Formula	Method	Remark	Result
film of ZrRh₃ (111) on magnesium pyrovanadate (001)	r²SCAN+rVV10	-	minimum atom–atom distance between film and substrate 2.08 Å; interfacial dipole 0.05 eV
film of titanium monosilicide (210) on ferroelectric orthorhombic hafnium oxide (100)	r²SCAN+rVV10	this method failed a lab check: work of separation	ideal work of separation 1.83 J/m^2